DFT results

crystal, system, functional, remark, "initial-state part of the F 1s shift (relative to F bonded to C in gaseous C4F6, a weighted mean over 6 such atoms) [eV]"
bare hexagonal La2O3(0001), "F atom (bonded to 3 La of the surface; F-surface La 2.51 to 2.62 Å; one of 2 alike) of reacted hexafluorobutadiene (split into 3 × F (on La) and C4F3 (on La and O)), coverage 0.83 per nm²", r²SCAN ΔSCF on r²SCAN+rVV10 geometries, not checked against measurements; other products may be lower, -4.03